First-principles data

Crystal, Case, Theory, Remark, O-Ru bond length (min) [Å], Longest O–Ru bond [Å], d(O–Ge_ads) [Å]
"Ru(0001), with a quarter layer of O in hcp hollows (2×2)", "surface O atom (bonded to 2 Ru, and to Ge of the adsorbate; 0.5 Å above the adsorbate-free surface's top heavy atom) beside reacted GeCl4 (split into Cl2Ge (on O and Ru) and 2 × Cl (on Ru)), coverage 0.99 per nm²", r2SCAN+rVV10, other products may be lower, 2.12, 2.21, 1.84